Calculated properties

compound, space group, system, theory, remark, result, experiment
Na2Ir3CdGe4, No. 21, -, r2SCAN, -, net moment 0.00 μB/atom, -
Cs2NiF6, Fm-3m, -, PBE, -, net moment 0.00 μB/atom, -
ferroelectric orthorhombic hafnium oxide, -, -, "r2SCAN, fully quasi-harmonic", -, mean linear thermal expansion at 300 K in the full quasi-harmonic approximation by r2SCAN 6.9 10⁻⁶/K, "HfO2 (monoclinic, P21/c): linear thermal expansion coefficient = 6.3 10⁻⁶/K (298 to 1773 K)"
Cr2NiSb3, No. 155, -, r2SCAN, -, largest atomic moment 3.15 μB; magnetisation 0.00 T; size of the spin polarisation at Fermi level 0.0 %; lead of parallel spins over the best other order -184 meV per magnetic atom, -
Li2BaSrBi2, P-3m1, -, r2SCAN, -, energy of formation -1.02 eV/atom, -
Li2ZrP2, No. 164, -, PBE, -, density 3.26 g/cm³; energy above competing phases -1 meV/atom; cohesive energy 4.24 eV/atom; states at Fermi level 0.09 per eV per atom, -
VCrB4, R3m, -, r2SCAN, -, energy of formation -0.50 eV/atom, -
Rb3Mn2Br7, No. 139, -, r2SCAN+U+rVV10, -, computed least direct gap 4.04 eV, -
ordered Ga0.5Al0.5PO4, No. 5, temperature: 800, PET-MAD, -, mean linear thermal expansion from 300 K to 800 K in dynamics under a universal potential 39.5 10⁻⁶/K, -
CeSc4Al5, No. 166, -, r2SCAN, -, shear modulus 41 GPa; Young's modulus 103 GPa, -
Cs2As4O7, No. 5, -, r2SCAN, -, volume 21.2 Å³/atom, -
Cs2NbOBr5, No. 107, -, r2SCANh, -, computed band gap 2.36 eV, -
Li3Co4O8, No. 164, -, r2SCAN, the magnetic order is undecided, largest atomic moment 0.32 μB; magnetisation 0.00 T; size of the spin polarisation at Fermi level 0.0 %; lead of parallel spins over the best other order -3 meV per magnetic atom, -
Mg(HSO4)2·H2O, No. 13, -, r2SCAN+D3, -, density 2.36 g/cm³; energy above competing phases 26 meV/atom, -
SmMgCu, P-62m, -, PBEsol, -, "PBEsol gap of the bands other than f, at the valence in the Hubbard-I limit 0.0 eV", -
CsMnFeSe3, C2221, -, r2SCAN+rVV10, -, density 4.93 g/cm³; energy above competing phases 46 meV/atom; cohesive energy 3.79 eV/atom, -
FeCH3PO3·H2O, No. 7, -, HSE06, -, computed least direct gap 4.08 eV, -
BaPdPb6, No. 87, -, "a learned potential, which relaxed it where DFT didn't", -, "volume, as a learned potential alone relaxes it 30.17 Å³ per atom; formation energy, as a learned potential alone relaxes it -0.249 eV per atom; energy above rivals, as a learned potential alone relaxes it 84 meV per atom", -
Cs2CuAuS2, No. 12, -, r2SCAN, -, volume 33.0 Å³/atom, -
Y2O2Se (yttrium oxyselenide), No. 164, -, r2SCAN, -, volume 17.3 Å³/atom, -
CsYTe2, No. 166, -, r2SCAN, -, volume 39.8 Å³/atom, -
MgMnTc2O6, No. 146, -, r2SCAN+U, -, volume 11.0 Å³/atom, -
SrLaFe2O6, No. 148, -, r2SCAN, -, density 6.18 g/cm³; energy above competing phases -7 meV/atom; cohesive energy 5.76 eV/atom, -
TlLuS2, No. 166, -, r2SCAN+rVV10, -, energy to give off solid S 1.85 eV per atom; mass that the first step gives off as S 3.6 %, -
ThRh2Si2, No. 139, -, r2SCAN, -, shear modulus 97 GPa; Young's modulus 246 GPa, -
LaMgCo4, No. 216, transition: Curie, PBE force theorem, -, Curie-Weiss temperature by the force theorem 819 K; magnon bandwidth by the force theorem 458 meV; spin-wave stiffness by the force theorem 371 meV Å², -
LaCrTeO6, No. 149, -, r2SCAN+U, -, volume 13.4 Å³/atom, -
Nb6InAl, F4132, -, r2SCAN, -, energy of formation -0.15 eV/atom, -
CoMn2O4, I41/amd, -, r2SCAN, -, density 5.18 g/cm³; energy above competing phases -5 meV/atom; cohesive energy 5.07 eV/atom; states at Fermi level 0.07 per eV per atom, -
AgMnF3, No. 167, -, r2SCAN, -, largest altermagnetic splitting 0.03 eV; lead of the best altermagnetic order over the best other 13.1 meV per magnetic atom, -
LaPtAu, No. 74, -, r2SCAN+rVV10, -, bulk modulus 131 GPa, -
Th6Au3Sn, No. 186, -, r2SCAN, -, volume 28.5 Å³/atom, -